Computed values

hydroxylated monoclinic HfO2(-111), with 2.3 terminal OH and 2.3 bridging OH per nm², C atom (bonded to 2 H, C and Ga, and to Hf of the surface) of intact adsorbed GaEt3, coverage 0.76 per nm²; r²SCAN+rVV10; bond distance R(C–H): 1.10 Å; bond length d(C-C): 1.53 Å; bond distance R(C–Ga): 2.01 Å; bond length between adsorbate C and surface Hf: 2.90 Å; vertical offset Δz from the highest non-H atom of the pre-adsorption surface: 1.0 Å
α-cristobalite SiO2(101) with 4.9 single silanols per nm², C atom (bonded to H, O and 2 C) of intact adsorbed AlMe2(OiPr), coverage 0.61 per nm²; r²SCAN+rVV10; bond distance R(C–H): 1.10 Å; bond distance R(C–O): 1.45 Å; bond length d(C-C): 1.52 Å; vertical offset Δz from the highest non-H atom of the pre-adsorption surface: 2.4 Å